[rev-vdW-DF2] ZnF adsorbed on W(110) (remark: some starts fell apart, so it may be short-lived): shortest Zn-W distance (adsorbate Zn, surface W) = 2.53 Å, shortest F-W distance (adsorbate F, surface W) = 2.07 Å, d_Zn–F of the adsorbed species = 2.08 Å